PBEsol on rescaled r2SCAN geometries gives a suspended (100)-oriented film, 1.1 nm in thickness, of tetragonal CuAl2 in I4/mcm, No. 140 (11-layer slab, Al-terminated on both sides, outermost Al–Al interlayer spacing 1.09 Å before relaxation, ordered Cl adlayer on the top surface at 3.5 atoms/nm², transport along [001] at 300 K) (remark: not checked against measurements; partly reconstructed from the ideal cut) a ballistic conductance normalised to width of 12.3 G₀/nm, a specific ballistic conductance G_b/A of 0.867 ×10¹⁵ S/m², a ballistic conductance per area normalized to the bulk value of 0.758, a conductivity ratio σ/σ_bulk assuming equal, constant relaxation times of 0.597 and a ballistic conductance ratio G/G_clean (same crystallographic direction) of 0.856.
HSE gives the N–N complex (N(O)–N(O)) in rutile SnO2 in P42/mnm, No. 136 (charge +2, spin 1, about C1 symmetry, nucleus: O with 3 Sn at 2.06 Å, 3.61 Å from the atom with the most spin) an a_iso(¹⁷O) of -6.48 MHz, an axial component of the ¹⁷O hyperfine tensor, (A∥ − A_iso)/2 of -2.46 MHz, a quadrupolar coupling constant χ of oxygen-17 of 6.62 MHz, a nuclear quadrupole coupling asymmetry η of 0.06, a ∫(ρ↑ − ρ↓) dV over the atom's Voronoi cell of 0.031 electrons and a PAW-sphere s spin population of the atom of 0.002 electrons.
DD-PBE0 on HSE06 geometries gives Ir on Ga's site in wurtzite GaN in P63mc (charge +1, spin 1/2, about Cs symmetry, nucleus: Ga with 4 N at 1.93 to 1.99 Å, 3.13 Å from the atom with the most spin, mean of 2 alike) a ⁶⁹Ga quadrupole coupling constant of 14.6 MHz and a ∫(ρ↑ − ρ↓) dV over the atom's Voronoi cell of 0.000 electrons.
binary-encounter-Bethe (BEB) theory on Hartree-Fock orbitals with an ωB97M-V threshold gives gaseous BMe2(NiPr2) (name: (diisopropylamino)dimethylborane) (remark: not checked against measurements) a Maxwell-averaged electron ionisation rate coefficient ⟨σv⟩ at T_e = 2 eV of 4.5e-16 m³/s, a Maxwell-averaged electron ionisation rate coefficient ⟨σv⟩ at T_e = 3 eV of 3.8e-15 m³/s, a Maxwell-averaged electron ionisation rate coefficient ⟨σv⟩ at T_e = 5 eV of 2.8e-14 m³/s and a Maxwell-averaged electron ionisation rate coefficient ⟨σv⟩ at T_e = 10 eV of 1.6e-13 m³/s.
B3LYP-D4/C-PCM gives HF2⁻ attack on a WO2(OH)-OWO2OH cluster representing WO3 with W–O bond rupture in aqueous medium (pathway with the entering group first bound to the metal, at 1 M etchant with 2 more explicit waters) (remark: this method missed its lab check; rough, as its top isn't a saddle; the metal has fewer neighbors than in many solids, so may react far more easily than its film; the metal may hold too few waters; ωB97M-V's barriers on metals are below measured ones; forms with a further bridge, which can be much lower, were left out) a Gibbs free energy rise ΔG (25 °C, between the two barrier-defining points of ωB97M-V) of 40.3 kJ mol⁻¹.
harmonic transition-state theory on RPBE//rev-vdW-DF2 predicts that *Si2H6 → *SiH3SiH2 + *H on Mo(321) predosed with silicon to 5.4 atoms nm⁻² (cell cross-section 1.11 nm^2) has a log10 of the probability of reaction per surface impingement from the gas at 300 °C of 0.0.
HSE06 (partly with r2SCAN force constants) + T-matrix and Boltzmann transport gives a Pd atom occupying an Al lattice site in wurtzite AlN (defects of charge -3 at 1×10²⁰ cm⁻³, no scattering by free electrons or holes, mean over crystal directions) (remark: the same calculation in r2SCAN missed its lab check on dopants that give free carriers; the defect's scattering is probably a little low; from a small supercell, whose images affect the defect strongly; rough, as an atom is too loosely held to be harmonic) a κ_L (300 K, defect IFC perturbation only) of 128 W m⁻¹ K⁻¹.
r2SCAN+rVV10 on rev-vdW-DF2 geometries predicts that an ordered monolayer of the silanetriol C8H20O3Si (O-H* + R-Si(OH)3 → O-Si(OH)2R* + H2O, R = octyl) on Si(111), with one OH on each top Si atom (remark: not checked against measurements; the silanes aren't cross-linked; a small difference, which magnifies errors) has an incremental reaction energy per added molecule (3.13 → 3.91 nm⁻², negative if exothermic) of -0.6 eV.